{"compound": "GeSn3TeSe3", "space_group": "Imma", "system": "Imma order with 42% unlike pairs", "method": "DFT-PBEsol", "remark": "doubtful: the cells may differ in a second way, such as a distortion that only some of them made, so their differences needn't come from the stated change", "energy difference ΔE with respect to the Amm2 ordered configuration [meV atom⁻¹]": 14.59}
{"compound": "PbTaY", "space_group": "P4/nmm, No. 129", "method": "HISS", "theoretical energy gap [eV]": 0.00}
{"compound": "B₇N₅P₂", "space_group": "R3m, No. 160", "system": "under biaxial strain of +1.5% in the (11-20) plane, other dimensions fixed", "method": "BEEF-vdW", "D(E) averaged from about 0.4 eV below to about 0.4 eV above EF [states/eV per atom]": 0.050}
{"compound": "Fe₅GaV₄", "space_group": "P4/mmm, No. 123", "method": "PET-OMat-S (machine-learned potential)", "C44 [GPa]": 83.06, "νH": 0.338, "longitudinal wave speed cL in a polycrystal [km/s]": 5.925, "polycrystalline transverse sound velocity [km/s]": 2.929, "Debye temperature ΘD from the average sound velocity [K]": 428.7}
{"compound": "GaGe₂Ir₃", "space_group": "P6/mmm, No. 191", "method": "MACE-MPA-0 (machine-learned potential)", "Hill shear modulus [GPa]": 72.29, "Hill-averaged Young's modulus [GPa]": 192.2, "C11 [GPa]": 315.4, "C12 [GPa]": 144.5, "C13 [GPa]": 109.1, "C33 [GPa]": 335.5}
{"compound": "CdPb₄S₄Se", "space_group": "R3m, No. 160", "system": "+2.25% strain applied along the [11-20] axis", "method": "DFT-r2SCAN", "hole conductivity effective mass (directional harmonic mean) [m_e]": 0.254, "energy relative to the unstrained structure [meV atom⁻¹]": 2.160, "uniaxial stress σ (positive in tension) [GPa]": 1.217}
{"compound": "MnNi₂", "space_group": "P2₁/m, No. 11", "system": "-1.5% strain applied along the [100] axis", "method": "DFT-r2SCAN", "remark": "doubtful: the cells may be in different spin or electronic states, so their differences needn't come from the stated change", "total magnetic moment per atom [μB/atom]": 0.03}
{"compound": "BaTl2O4", "space_group": "Cmcm", "system": "+0.5% uniaxial strain along [001]", "method": "DFT-r2SCAN", "lattice parameter along the a axis [Å]": 3.532, "lattice parameter b [Å]": 11.38, "unit-cell edge length c [Å]": 11.00, "volumetric mass density [g/cm3]": 9.163, "⟨dNN⟩ [Å]": 2.278, "distance from barium to the closest atom in its first coordination shell [Å]": 2.635}